Computed values

Q: What does r2SCAN give for MgFe(CN)4 in Cmmm, no. 65 (NSP calculation)?
A: The formation enthalpy is 0.07 eV per atom.

Q: What does r2SCAN give for thallium aluminum fluoride (Tl2AlF5) in P4/mmm, no. 123?
A: The formation enthalpy is -2.92 eV per atom.